Crystal  Symmetry  Method  Result
Y$_2$AuIn  No. 225  r²SCAN  mean Bader effective charge Q$_B$ of Y 1.63 e; mean Bader effective charge Q$_B$ of Au -1.79 e; mean Bader effective charge Q$_B$ of In -1.48 e
Zr3FeGe2  Pnma  r²SCAN  mean Bader effective charge Q$_B$ of Zr 1.33 e; mean Bader effective charge Q$_B$ of Fe -0.79 e; mean Bader effective charge Q$_B$ of Ge -1.61 e
TiV$_3$Ge$_2$C$_2$  No. 156  r²SCAN  mean Bader effective charge Q$_B$ of Ti 1.50 e; mean Bader effective charge Q$_B$ of V 1.29 e; mean Bader effective charge Q$_B$ of Ge -0.85 e; mean Bader effective charge Q$_B$ of C -1.83 e
Na$_5$Ni$_2$(CO$_3$)$_2$(PO$_4$)$_2$  No. 6  r2SCAN+U  mean Bader effective charge Q$_B$ of Na 0.89 e; mean Bader effective charge Q$_B$ of Ni 1.44 e; mean Bader effective charge Q$_B$ of C 2.38 e; mean Bader effective charge Q$_B$ of P 3.87 e; mean Bader effective charge Q$_B$ of O -1.42 e
La4O4SeS2  Amm2  r²SCAN  mean Bader effective charge Q$_B$ of La 2.06 e; mean Bader effective charge Q$_B$ of O -1.36 e; mean Bader effective charge Q$_B$ of Se -1.26 e; mean Bader effective charge Q$_B$ of S -0.77 e
Hf2AlSi  Amm2  r²SCAN  mean Bader effective charge Q$_B$ of Hf 1.20 e; mean Bader effective charge Q$_B$ of Al -0.01 e; mean Bader effective charge Q$_B$ of Si -2.39 e
RbCuWS4  P21/m  r2SCAN+rVV10  mean Bader effective charge Q$_B$ of Rb 0.85 e; mean Bader effective charge Q$_B$ of Cu 0.52 e; mean Bader effective charge Q$_B$ of W 1.75 e; mean Bader effective charge Q$_B$ of S -0.78 e
Fe$_3$Pd$_{12}$Ag  No. 123  r²SCAN  mean Bader effective charge Q$_B$ of Fe 0.85 e; mean Bader effective charge Q$_B$ of Pd -0.22 e; mean Bader effective charge Q$_B$ of Ag 0.13 e
LaAg$_2$Sb$_2$  No. 63  r2SCAN+rVV10  mean Bader effective charge Q$_B$ of La 1.50 e; mean Bader effective charge Q$_B$ of Ag -0.10 e; mean Bader effective charge Q$_B$ of Sb -0.65 e
K2CaZr3O8  R3m  r²SCAN  mean Bader effective charge Q$_B$ of K 0.86 e; mean Bader effective charge Q$_B$ of Ca 1.55 e; mean Bader effective charge Q$_B$ of Zr 2.61 e; mean Bader effective charge Q$_B$ of O -1.39 e
Pu$_6$VO$_{12}$  No. 2  r2SCAN+U  mean Bader effective charge Q$_B$ of Pu 2.29 e; mean Bader effective charge Q$_B$ of V 1.96 e; mean Bader effective charge Q$_B$ of O -1.31 e
Sr$_2$MgPt$_3$Ge$_4$  No. 115  r²SCAN  mean Bader effective charge Q$_B$ of Sr 1.41 e; mean Bader effective charge Q$_B$ of Mg 1.55 e; mean Bader effective charge Q$_B$ of Pt -1.25 e; mean Bader effective charge Q$_B$ of Ge -0.16 e
PrAgPb  No. 186  r²SCAN  mean Bader effective charge Q$_B$ of Pr 1.48 e; mean Bader effective charge Q$_B$ of Ag -0.63 e; mean Bader effective charge Q$_B$ of Pb -0.85 e
ordered W$_{0.5}$Mo$_{0.5}$  No. 65  r²SCAN  mean Bader effective charge Q$_B$ of W -0.11 e; mean Bader effective charge Q$_B$ of Mo 0.11 e
AgPtF4  I4/mcm  r²SCAN  mean Bader effective charge Q$_B$ of Ag 0.89 e; mean Bader effective charge Q$_B$ of Pt 1.61 e; mean Bader effective charge Q$_B$ of F -0.62 e
La$_2$Ni$_3$IrGa$_4$  No. 115  r²SCAN  mean Bader effective charge Q$_B$ of La 1.54 e; mean Bader effective charge Q$_B$ of Ni -0.59 e; mean Bader effective charge Q$_B$ of Ir -1.22 e; mean Bader effective charge Q$_B$ of Ga -0.02 e
FePO$_4$  No. 61  r2SCAN+U  mean Bader effective charge Q$_B$ of Fe 1.98 e; mean Bader effective charge Q$_B$ of P 3.90 e; mean Bader effective charge Q$_B$ of O -1.47 e
GaHf4Se8  R-3m  r2SCAN+rVV10  mean Bader effective charge Q$_B$ of Ga 0.70 e; mean Bader effective charge Q$_B$ of Hf 2.01 e; mean Bader effective charge Q$_B$ of Se -1.09 e
Rb$_3$HgMn$_2$Cl$_9$  No. 164  r2SCAN+U+rVV10  mean Bader effective charge Q$_B$ of Rb 0.89 e; mean Bader effective charge Q$_B$ of Hg 0.97 e; mean Bader effective charge Q$_B$ of Mn 1.47 e; mean Bader effective charge Q$_B$ of Cl -0.73 e
Cu$_2$SiSe$_3$  No. 44  r²SCAN  mean Bader effective charge Q$_B$ of Cu 0.42 e; mean Bader effective charge Q$_B$ of Si 1.88 e; mean Bader effective charge Q$_B$ of Se -0.91 e
Rb$_2$TlAsF$_6$  No. 146  r²SCAN  mean Bader effective charge Q$_B$ of Rb 0.91 e; mean Bader effective charge Q$_B$ of Tl 0.83 e; mean Bader effective charge Q$_B$ of As 2.05 e; mean Bader effective charge Q$_B$ of F -0.78 e
Sr$_2$NiPd$_2$  No. 71  r²SCAN  mean Bader effective charge Q$_B$ of Sr 1.29 e; mean Bader effective charge Q$_B$ of Ni -0.48 e; mean Bader effective charge Q$_B$ of Pd -1.05 e
In$_4$SnTe$_7$  No. 31  r2SCAN+rVV10  mean Bader effective charge Q$_B$ of In 0.80 e; mean Bader effective charge Q$_B$ of Sn 0.68 e; mean Bader effective charge Q$_B$ of Te -0.55 e
Sc$_3$Zn$_2$In$_4$  No. 12  r²SCAN  mean Bader effective charge Q$_B$ of Sc 1.36 e; mean Bader effective charge Q$_B$ of Zn -0.51 e; mean Bader effective charge Q$_B$ of In -0.76 e
La$_2$PtAl  No. 38  r²SCAN  mean Bader effective charge Q$_B$ of La 1.24 e; mean Bader effective charge Q$_B$ of Pt -2.53 e; mean Bader effective charge Q$_B$ of Al 0.04 e
Ti$_5$WSn$_2$  No. 139  r²SCAN  mean Bader effective charge Q$_B$ of Ti 0.85 e; mean Bader effective charge Q$_B$ of W -1.94 e; mean Bader effective charge Q$_B$ of Sn -1.16 e
CaYZn$_2$Al$_2$  No. 164  r²SCAN  mean Bader effective charge Q$_B$ of Ca 1.38 e; mean Bader effective charge Q$_B$ of Y 1.50 e; mean Bader effective charge Q$_B$ of Zn -1.36 e; mean Bader effective charge Q$_B$ of Al -0.08 e
Sc$_2$ZrPt$_3$  No. 65  r²SCAN  mean Bader effective charge Q$_B$ of Sc 1.68 e; mean Bader effective charge Q$_B$ of Zr 1.78 e; mean Bader effective charge Q$_B$ of Pt -1.71 e
CaSbF5  P21/c  r²SCAN  mean Bader effective charge Q$_B$ of Ca 1.72 e; mean Bader effective charge Q$_B$ of Sb 2.25 e; mean Bader effective charge Q$_B$ of F -0.79 e
La6Au5Ga  Immm  r²SCAN  mean Bader effective charge Q$_B$ of La 1.45 e; mean Bader effective charge Q$_B$ of Au -1.52 e; mean Bader effective charge Q$_B$ of Ga -1.15 e
Zr$_4$AuSnC$_2$  No. 187  r²SCAN  mean Bader effective charge Q$_B$ of Zr 1.68 e; mean Bader effective charge Q$_B$ of Au -1.32 e; mean Bader effective charge Q$_B$ of Sn -0.99 e; mean Bader effective charge Q$_B$ of C -2.20 e
C12H12CoN8  P21/c  r2SCAN+rVV10  mean Bader effective charge Q$_B$ of Co 1.35 e; mean Bader effective charge Q$_B$ of C 0.03 e; mean Bader effective charge Q$_B$ of N -0.49 e; mean Bader effective charge Q$_B$ of H 0.19 e